First-principles data

TaV2W3(010) [Cmmm, No. 65], slab thickness = 8.9 Å | DFT-LDA | electronic density of states near the Fermi level (within about 0.2 eV) 0.829 states/eV per atom
LiAg2Ge, (110)-oriented film, approx. thickness 9 Å, Pd instead of the outermost Ag | GGA-PBE | electronic density of states near the Fermi level (within about 0.2 eV) 0.332 states/eV per atom
corundum V2O3(0001) [R-3c, No. 167], slab thickness = 9.5 Å | GGA-PBEsol | electronic density of states near the Fermi level (within about 0.2 eV) 0.606 states/eV per atom | spin polarization near the Fermi level 28.85 %
ThHg2, (11-20)-oriented film, approx. thickness 7 Å, In instead of the outermost Hg | r2SCAN+SOC | electronic density of states near the Fermi level (within about 0.2 eV) 0.941 states/eV per atom